Calculated properties

## unsaturated bond on a C atom bonded to three Si atoms, close to the interface of SiO2 on 4H-SiC(11-20), 0.9 Å from interface 1, 4H-SiC side
HSE06 results
remark: one site in one model
net magnetic moment (spin only) in charge state +1: 0.00 Bohr magnetons
minimum bond length at the C atom (C–Si bond), charge state +1: 1.843 angstrom
IAO partial charge on C (charge state +1): -0.62 e

## single oxygen vacancy with 2 extra Cl near the amorphous SiO2/amorphous InGaZnO4 heterointerface (model 2), 1.2 Å into the a-InGaZnO4 from interface 1
HSE06 results
remark: one site in one model
net magnetic moment (spin only) in charge state +1: 1 Bohr magnetons
Hirshfeld spin population of the most spin-polarized atom, O, charge state +1: 0.58 Bohr magnetons

## Si vacancy near the interface of SiO2 on Si(001) under 1.5% biaxial compression, d = 2.1 Å into Si from interface 1, 4 bonded Si neighbours
HSE06 results
remark: one site in one model
net magnetic moment (spin only) in charge state -1: 1 Bohr magnetons
closest Si–Si distance across the vacancy at charge -1: 2.61 angstrom
Hirshfeld spin population of the most spin-polarized atom, Si, charge state -1: 0.43 Bohr magnetons

## interstitial O near the interface of amorphous Al2O3 on amorphous InGaZnO4, 0.8 Å into the amorphous InGaZnO4 from interface 1, bonded to 1 O at charge +2, bonded to 1 Al + 1 Ga + 1 Zn at charge -2
HSE06 results
remark: one site in one model; the defect moves or rebonds away from this site
net magnetic moment (spin only) in charge state -1: 1 Bohr magnetons
minimum bond length at the O atom (O–Ga bond), charge state -1: 1.813 angstrom
IAO partial charge on O (charge state -1): -0.96 e
Hirshfeld spin population of the most spin-polarized atom, O, charge state -1: 0.44 Bohr magnetons